Simulation summary

According to r2SCAN, an O atom (bonded to 2 Ga and 1 Zn; 3.61 Å from the defect) at interstitial H (charge +1; as a hydroxyl; nearest metals Ga at 2.3 Å, Zn at 2.4 Å, Zn at 2.5 Å, Ga at 2.7 Å and Ga at 2.8 Å) in amorphous Ga-Zn mixed oxide with a molar Ga-to-Zn ratio of 1:1 (remark: such values missed their lab check; a learned potential made the glass) has a quadrupole coupling C_Q of ¹⁷O of 4.54 MHz and a field-gradient asymmetry η of 0.36. At the r²SCAN+rVV10 level, the band of the O-H stretch of hydrogen-bonded OH bonded to Si (one mode per cell) at the reacting site after the step O-H* + Hf(MeCp)2Me(OMe) → O-Hf(MeCp)2Me* + MeOH on α-cristobalite SiO2(101) with 4.9 single silanols per nm² (1.6 nm² cell) (remark: such values missed their lab check in r2SCAN+rVV10; the product may have lower forms; rough for a hydrogen-bonded group) shows an anharmonic wavenumber (Morse estimate) of 3370 cm-1. According to r²SCAN molecular dynamics, one impact of a neutral 25 eV Ar atom on Si(110) surface with every top-layer atom capped by a single H (along the normal, straight-in line passing 1.30 Å from H (z = +1.2 Å) and 1.31 Å from Si (z = 0), z from the top, slab at 0 K, depth convention positive below the host's highest atom) (remark: one trajectory, not a mean) has a kinetic energy of the slab (at 1.2 fs) of 0.00 eV, a kinetic energy of the slab (at 7.1 fs) of 0.00 eV, a kinetic energy of the slab (at 13.1 fs) of 0.10 eV, a kinetic energy of the slab (at 19.2 fs) of 0.74 eV, a kinetic energy of the slab (at 25.9 fs) of 0.85 eV and a kinetic energy of the slab (at 34.1 fs) of 2.87 eV. According to rev-vdW-DF2, an ordered monolayer of the silanetriol C2H8O3Si (O-H* + R-Si(OH)3 → O-Si(OH)2R* + H2O, R = ethyl) on 4H-SiC(0001) with one OH on every top-layer Si atom (remark: not checked against measurements; on the hexagonally stacked one of this polytype's two terraces; the silanes aren't cross-linked; a small difference, which magnifies errors) has a reaction energy per added molecule (on going from 3.49 to 4.07 per nm², negative if favourable) of 0.7 eV and a reaction energy per added molecule (on going from 4.07 to 4.88 per nm², negative if favourable) of 2.4 eV. According to PBEsol ΔSCF on r²SCAN+rVV10 geometries, a surface Zr atom (bonded to 6 O; 1.9 Å below the adsorbate-free surface's top heavy atom) beside the adsorbed product of the step O-H* + (O)2Zr(NMe2)2* → (O)3Zr(NMe2)* + HNMe2 (earlier: Zr(NMe2)4 binds at O-H and loses NMe2 as HNMe2, then the grafted group loses NMe2 as HNMe2 to another O-H) on hydroxylated m-ZrO2(-111) at a bridging OH coverage of 4.5 nm⁻² (surface coverage 0.75 nm⁻²) (remark: its lab check passed, but had no case like this; its calibration, in a metal, may not carry over; the product may have lower forms; less sure for a transition metal in a compound) has a core-level Zr 3d5/2 binding energy (from the vacuum level of the adsorbate-free surface, calibrated to one measured line) of 185.73 eV. According to r2SCAN, InSb (F-43m) with Si replacing 3.12% of the In atoms (4.5×10²⁰ cm⁻³) (ordered neutral dopants, r2SCAN+rVV10 lattice parameters of the pristine host, spin-orbit coupling neglected) (remark: not checked against measurements; the Fermi level is uncertain; the doped cell's gap is inverted; the sampled k-points may miss some valleys) has a Fermi level above the conduction band edge of 1.004 eV. According to r²SCAN+rVV10, the band of the antisymmetric C-H stretch of CH3 bonded to Si (6 modes per cell) at the reacting site after the step O-H* + SiMe3(NMe2) → O-SiMe3* + HNMe2 on hydroxylated bixbyite Y2O3(111) surface with 3.1 bridging OH/nm² (cell area 1.9 nm²) (remark: not checked against measurements; the product may have lower forms) has an infrared intensity (per cell, field normal to the surface) of 30 km/mol. At the LC-ωPBE-D3(BJ)/SMD//B3LYP-D4 with no outer waters level, the reaction [Zr(OH)4(H2O)2] + C7H5NO4 ⇌ [Zr(C7H3NO4)(OH)2(H2O)2] + 2 H2O in aqueous solution (ligand, in any protonation state: dipicolinate) (remark: not checked against measurements, and ωB97M-V/SMD's mean absolute error on binding constants is 9.3 log units) shows a log10 of the equilibrium constant at 25 °C of 19.8. According to DD-r²SCAN, a N atom occupying an O lattice site (N_O) in bixbyite In2O3 (total spin moment of 2 μB in the +3 charge state and 1 μB in the +2 charge state) has a mass-weighted displacement ΔQ between the charge states (+3/+2) of 3.68 amu^½ Å and a largest displacement of an atom between the charge states (+3/+2) of 0.25 Å. At the r²SCAN+rVV10//rev-vdW-DF2 level, MoO2Cl2 adsorbed on C2H5-precovered Mo(110) with 3.6 C2H5 per nm² (surface cell area 1.12 nm²) (remark: the same calculation in rev-vdW-DF2 missed its lab check on clean surfaces; the layer rearranges into a higher form than its reference, and a lower one may exist; it may split as it lands) shows a change in adsorption energy from the clean surface (positive if weaker) of 0.39 eV. According to r2SCAN, Cl migration by the interstitial mechanism in Hf [P63/mmc] (at the highest saddle for diffusion within the (001) plane, Cl next to 6 Hf, host Hf displaced off the lattice sites) has a Bader charge of Cl of -1.24 e and a Bader volume of Cl of 17.8 Å³. According to ωB97M-V//ωB97X-D3(BJ), the gas-phase insertion reaction of SiF2 with IrCl3 giving Ir(SiClF2)Cl2 (remark: this method missed its lab check on transition metals' reaction enthalpies; strong spin-orbit coupling is left out) has a reaction enthalpy at 298 K of -311.5 kJ/mol, a Gibbs energy of reaction at 100 °C and 1 bar of -249.1 kJ/mol, a Gibbs energy of reaction at 200 °C and 1 bar of -231.9 kJ/mol, a Gibbs energy of reaction at 300 °C and 1 bar of -214.7 kJ/mol and a Gibbs energy of reaction at 400 °C and 1 bar of -197.7 kJ/mol. At the rev-vdW-DF2 on r²SCAN+rVV10 geometries level, the reaction Ta-N + H2 → Ta-H + H-N of one molecule with one Ta-N bond in amorphous phase of Ta3N5 (one typical reaction site, bond length 2.15 Å, first shell of the attacked Ta: 6 N, of the leaving N: 4 Ta at 77°, 103° and 163° to the bond) (remark: barely checked against measurements; a learned potential made the glass; probably about 0.2 eV too low, to judge by coupled cluster on molecules; the search is unsure in glasses with a metal; the attacked bond doesn't fully break) shows a transition-state energy (relative to the free gas and the empty glass) of 1.80 eV. At the r2SCAN level, an O atom (neighbours Zn at 1.92 Å (which has 4 O), In at 2.05 Å (5 O), In at 2.12 Å (5 O); 2.5 Å from the defect) at an O vacancy (charge +2; the missing O was bonded to 3 In and 1 Zn; nearest metals In at 2.3 Å, In at 2.5 Å, In at 2.6 Å, In at 2.8 Å and Zn at 2.9 Å) in amorphous In-Zn oxide (In:Zn = 2:1) (remark: such values missed their lab check; a learned potential made the glass; includes a lasting rearrangement of the glass) shows a quadrupole coupling C_Q of ¹⁷O of 4.69 MHz and a field-gradient asymmetry η of 0.47. At the r²SCAN molecular dynamics level, the recoil ejection of MgCl from the surface of initially bare MgO(100), with O replaced by 2 Cl at 5.7 per nm² (kick along the outward normal to the group MgCl as a whole with ligands that it shared with its neighbours, which has 5 Mg-Cl and 1 Cl-Mg bonds to the surface and whose Mg lies 1.42 Å below the highest atom, 1.41 nm² cell at 0 K, one trajectory after a recoil of 7.92 eV, the departing fragment being the kicked atoms with any ligands that hung on them, less any that have broken away) shows a kinetic energy of the departing fragment along the normal (at 88.63 fs) of 1.95 eV, a kinetic energy of the departing fragment along the normal (at 113.99 fs) of 0.82 eV, a kinetic energy of the departing fragment along the normal (at 140.81 fs) of 1.18 eV, a kinetic energy of the departing fragment along the normal (at 170.06 fs) of 0.61 eV, a kinetic energy of the departing fragment along the normal (at 208.69 fs) of 0.58 eV and a kinetic energy of the departing fragment along the normal (at 258.55 fs) of 0.36 eV. According to r²SCAN+rVV10, a C atom (in a molecule with no bond to the surface; bonded to H and 2 C; one of 2 alike) of intact adsorbed thiophene on amorphous HfO2 surface at a coverage of 6.7 OH per nm² (surface coverage 0.84 nm⁻²) (remark: one small patch, and a learned potential made the glass) has a bond length C-H of 1.08 Å, a shortest bond length C-C of 1.37 Å, a longest bond length C-C of 1.42 Å and a height above the adsorbate-free surface's top heavy atom of -0.1 Å. According to rev-vdW-DF2, the reaction Al(N(CH3)2)3* → Al(N(CH3)2)2* + N(CH3)2* on Al-terminated θ-CuAl2(001) precovered with 2.2 dmap per nm² (1.83 nm² cell, dmap: 1-dimethylamino-2-propoxide) (remark: this method missed its lab check on clean surfaces' barriers; the layer rearranges into a higher form than its reference, and a lower one may exist; the surface itself rearranges) has an activation barrier from the adsorbed reactant of 1.02 eV. At the LDA level, perovskite SrZrO3 with 1 Y substituting for Zr and 1 H interstitial per 8 formula units (lowest-energy config. found, stress = 0, SG P1, pseudocubic a ≤ b ≤ c, single domain, 0 K, const. strain) (remark: not checked against measurements; the cell is polar, so this may be a frozen ferroelectric's response) shows a permittivity between fields of ±1 MV/cm (along c) of 32.9, a polarization induced by 1 MV/cm (along c, in the stiffer sense) of 2.80 μC/cm², an energy density stored at 1 MV/cm (along c, in the stiffer sense) of 1.39 J/cm³, a polarization induced by 1 MV/cm (along c, in the softer sense) of 2.85 μC/cm² and an energy density stored at 1 MV/cm (along c, in the softer sense) of 1.43 J/cm³. According to binary-encounter-Bethe (BEB) theory on G0W0 levels//ωB97X-D3(BJ), gaseous AlH(SMe) (name: hydrido(methanethiolato)aluminium) (remark: this method missed its lab check) has a peak total electron-impact ionization cross section of 11.4 Å². According to optB86b-vdW on r²SCAN geometries, Si diffusion by exchange with a vacancy in ZrB2 [P6/mmm, #191] (replacing zirconium, with a zirconium-site vacancy as its partner) (remark: the same calculation in r2SCAN missed its lab check; may not be converged with the cell's size) has an activation energy of diffusion at a fixed vacancy concentration of 3.43 eV. At the r2SCAN level, an O atom (bonded to 3 In; to 3 In and 1 Ga without the defect; 2.92 Å from the defect) at interstitial H (charge -1; as H on metal; nearest metals In at 1.8 Å, Ga at 2.1 Å, In at 2.7 Å, In at 2.9 Å and In at 3.3 Å) in amorphous In-Ga mixed oxide with a molar In-to-Ga ratio of 3:1 (remark: not checked against measurements; a learned potential made the glass; usually not the lowest form at this charge; without the cell's charged background, about 0.2 eV higher per unit of positive charge; with the core hole its sign may differ) shows an initial-state O 1s binding-energy shift (relative to its element's mean in the defect-free film) of -0.75 eV and an initial-state O 1s binding-energy shift (relative to the same atom without the defect) of -0.30 eV. At the HSE06 ΔSCF on r²SCAN+rVV10 geometries level, a surface C atom (bonded to H and 3 C; 0.1 Å above the adsorbate-free surface's top heavy atom) beside reacted Hf(NMe2)4 (split into C8H23HfN4 (on C) and H (on C)) on bare diamond(100), with symmetric dimers (2×1) (coverage 0.99 per nm²) (remark: its lab check passed, but had no case like this; other products may be lower) shows a core-level C 1s binding energy (from the vacuum level of the adsorbate-free surface, calibrated to one measured line) of 290.33 eV and a core-level C 1s binding-energy shift (relative to the substrate's own line) of -0.67 eV. At the LAK on r²SCAN geometries level, Al_Zn-doped MgZnO2 (Pmc21) at 12.5% site fraction, 2.6×10²¹ Al/cm³ (ordered alloy, periodic dopants in charge state q = 0, undoped lattice parameters from r2SCAN, w/o SOC) (remark: not checked against measurements) shows a number of free electrons per dopant of 1. At the r2SCAN level, substitutional Mo on Si sites at the (113) twin boundary of C54-TiSi2 (areal solute density 1/0.72 nm⁻², indices referred to a cell with a < b < c) (remark: not checked against measurements; the fracture surfaces are metastable; may depend strongly on the coverage) shows a Rice-Wang change in the work of separation per solute atom (negative if embrittling) (solute at its most stable site on either fracture surface) of 0.65 eV, a change in the work of separation per area (solute at its most stable site on either fracture surface) of 0.15 J/m² and a free-surface segregation energy from a substitutional site in bulk TiSi2 (negative if bound) (solute at its most stable site on either fracture surface) of -1.27 eV. At the PBEsol ΔSCF on r²SCAN+rVV10 geometries level, a C atom (in C12H33HfN4, which has no bond to the surface; bonded to 3 H and N; C-N 1.45 Å; one of 3 alike) of reacted Hf(NEtMe)4 (turned into C12H33HfN4 (with H from the slab, with no bond to the surface)) on H-covered Ru(0001) (θ = 1 ML, fcc sites) (surface coverage 0.63 nm⁻²) (remark: not checked against measurements; other products may be lower; the hole is probably overscreened in this small cell; a charge-transfer final state, so the main line may lie higher) shows a core-level C 1s binding-energy shift (relative to C bonded to 3 H and N in gaseous Hf(NEtMe)4, a mean over 4 such atoms, after adding the adsorbate-free surface's work function) of 1.25 eV. At the r2SCAN level, a P atom occupying a Se lattice site (P_Se) in ZnSe (lowest formation energy configuration for each q) (remark: not checked against measurements) shows a relaxation volume (charge +1, Fermi level at the valence band top) of 15.1 Å³, a relaxation volume (charge +1, Fermi level at the conduction band bottom) of 25.6 Å³, a slope of the formation energy with tensile biaxial strain in the (001) plane (charge +1, Fermi level at the valence band top, minimum over orientations) of -92 meV/%, a slope of the formation energy with tensile biaxial strain in the (001) plane (charge +1, Fermi level at the valence band top, maximum over orientations) of 32 meV/%, a slope of the formation energy with tensile strain under uniaxial stress along [110] (charge +1, Fermi level at the valence band top, minimum over orientations) of -53 meV/% and a slope of the formation energy with tensile strain under uniaxial stress along [110] (charge +1, Fermi level at the valence band top, maximum over orientations) of 44 meV/%. According to HSE06-D3//r²SCAN+rVV10, SiMe4 adsorbed on GaN(0001), with OH on three in four of the top Ga atoms and H2O on the rest (molecular adsorbate, areal density 0.95 nm⁻²) (remark: not checked against measurements; the slab has an unscreened polarization field; the surface is metastable, as it has a lower form) has an adsorption energy (negative if bound) of -0.42 eV. According to r2SCAN, the Se–H complex (Se_S–H_i) in molybdenite (MoS2) [P6_3/mmc, #194] (2H polytype, at the measured lattice, charge +1, C3v symmetry, local vibrational mode: the highest of 2, mainly a stretch of S-H) has an isotope shift of the harmonic wavenumber (D in place of the defect's H) of -692.6 cm-1, a harmonic H/D wavenumber ratio (D in place of the defect's H) of 1.392 and an isotope shift of the harmonic wavenumber (³⁴S in place of ³²S at an S 1.36 Å from the defect's H) of -2.2 cm-1. According to rev-vdW-DF2, an ordered monolayer of the alcohol C8H18O (R-OH → RO* + H*, R = octyl, H* on a surface anion) on bare α-Al2O3(1-102) slab (2.74 molecules per square nanometre, with 2 in the computational cell) (remark: this kind of calculation missed its lab check) has a monolayer thickness (from the uncoated surface's top atom to the molecules', not counting H) of 6.1 Å. According to rev-vdW-DF2, an ordered monolayer of the thiol C6H6S (R-SH → RS* + ½ H2, R = phenyl) on bare ZrN(100) (3.18 molecules per nm², 1 per cell) has a mean number of bonds to the surface of 3 per molecule, a mean bond length from the molecule's S to the surface's Zr of 2.79 Å and a bond length from the molecule's C to the surface's Zr of 2.93 Å. According to PBE0-D3(BJ)/SMD//B3LYP-D4, the aqueous cleavage of the Ga-O bond of GaF2(H2O)-OGa(OH)2(H2O) (a cluster model of Ga2O3) by HF (3 further explicit waters, etchant at 1 mol/L, a path on which the metal first binds the new group) (remark: this method missed its lab check; includes the metal's uptake of water; the metal may hold too few waters; forms with a further bridge, which can be much lower, were left out) has a Gibbs energy of the first transition state relative to the separated reactants (Ga-F forms and H transfer, 25 °C) of 5.6 kJ/mol, a Gibbs energy of the intermediate relative to the separated reactants (with the bond whole and a new group other than water on the metal, 25 °C) of -29.1 kJ/mol and a Gibbs energy of the product complex relative to the separated reactants (25 °C) of -9.9 kJ/mol. According to rev-vdW-DF2, the reaction Sc(MeCp)* → Sc* + (MeCp)* on Sc/Si-terminated ScSi(010) (axes c < a < b) (remark: this method missed its lab check; the saddle has no imaginary mode on a rigid slab; DFT didn't follow the whole path) has an activation barrier from the adsorbed reactant of 1.05 eV.